Simulation summary

N12-SX predicts that the (010) face of Bi$_3$PS$_3$ [P2$_1$/m, No. 11] (10.2 Å thick film) has an IP of 4.81 eV. vdW-DF2 gives the (010) face of Hg$_3$SeTe$_2$ [Imm2, No. 44] (6.8 Å thick film) an IP of 5.28 eV. r2SCAN meta-GGA predicts that the (100) face of ordered BaS$_{0.2}$Se$_{0.8}$ [Immm, No. 71] (6.9 Å thick film) has an IP of 3.65 eV. HISS gives the (100) face of ordered Cd$_{0.6}$Zn$_{0.4}$S [C2, No. 5] (17.9 Å thick film) an IP of 7.07 eV. HISS predicts that the (11$\bar{2}$0) face of Ga$_3$InBP$_5$ [R3m, No. 160] (3.8 Å thick film) has an IP of 6.10 eV. HSE12s gives a sheet of In5Ga3Te4Se4 [Cm] (1 layer) (remark: doubtful) an IP of 5.60 eV. DFT (PBEsol) gives the (11-20) surface of MgPb2SSe2 [P3m1] (8.2 Å film) an IP of 4.96 eV. r2SCAN meta-GGA gives the (100) face of Ag$_2$Ca$_3$F$_8$ [P2/m, No. 10] (13.3 Å thick film) an IP of 5.72 eV.